Calculated properties

Calculations on orthorhombic Pb4S3Se (Pmmm) with r2SCAN+rVV10 yield a lattice parameter a of 4.232 Å, a b of 6.011 Å and a unit-cell parameter c of 8.467 Å.
Calculations on Cs substituting for Rb in RbKPtTe2 (Imm2) (1 in 8) with PBEsol yield a substitutional energy of -0.03 eV.
Calculations on orthorhombic BaPdSe2 (Cmcm) with r2SCAN yield a Hill-averaged shear modulus G_H of 17.69 GPa, an E_VRH of 46.12 GPa, a polycrystalline Poisson's ratio ν (Hill average) of 0.304, a polycrystalline longitudinal elastic wave velocity v_l of 3.290 km/s, a polycrystalline shear wave velocity of 1.747 km/s and a Debye temperature Θ_D from the average sound velocity of 189.7 K.
With PBEsol, we obtain for tetragonal MnBiO4 (110) (I4_1/amd) (10.2 Å film) a largest local magnetic moment (spin contribution) of 1.739 μ_B.
Calculations on CrFe2Al (P4/mmm) with r2SCAN (remark: doubtful) yield a V/N of 11.1 A^3/atom.
With r2SCAN, we obtain for the point defect Ca_Y⁰ in tetragonal SrCa2YPt (P4/mmm) (30-atom cell) a mean outward displacement of first-shell atoms from the defect site of 0.060 Å and a maximum host-atom displacement Δr_max of 0.060 Å.
With r2SCAN, we obtain for monoclinic Ge2Si3 (001) (C2/c) (9.3 Å film, hydrogen-capped) an electron affinity (EA) of 3.37 eV.
Calculations on a (10-10) thin film of Y3RhGa3Sn2 (about 12 Å thick (on the ordered crystal's own axes), with Ge for the outermost Sn) with r2SCAN yield an average DOS within approximately ±0.2 eV of the Fermi level of 0.327 states/eV per atom.